DFT results

Task: estimate the LDA result for the (001) facet of NbNi2 (space group I4/mmm) (11.7 Å thin film) (remark: doubtful: the average over energy may be far from the value at the Fermi level itself, and can even change the other way).
Answer: density of states N(E) averaged over approximately E_F ± 0.2 eV 0.840 states/eV per atom

Task: estimate the r²SCAN result for the (11-20) facet of In3Te (space group R-3m) (4.1 Å thin film) (remark: doubtful).
Answer: density of states N(E) averaged over approximately E_F ± 0.2 eV 0.261 states/eV per atom